Computed values

We ran RPBE//r²SCAN+rVV10 on the reaction O-H* + Ni(dmamp)2 → O-Ni(dmamp)* + Hdmamp (first ligand exchange; dmamp = 1-dimethylamino-2-methyl-2-propoxo) on α-cristobalite SiO2(101) terminated by 4.9 non-geminal single silanol groups per nm² (periodic surface cell, 1.63 nm²) (remark: r2SCAN+rVV10 missed its lab check on barriers; a higher saddle may lie on the way; a lower path may exist; a spin crossing wasn't calculated) and found that its activation barrier relative to the adsorbed state is 1.08 eV, its energy of the transition state above the separated reactants is 0.91 eV, its reverse barrier from the adsorbed products is 0.10 eV and its overall activation energy, largest rise from any state to a later one, with desorption included is 1.08 eV.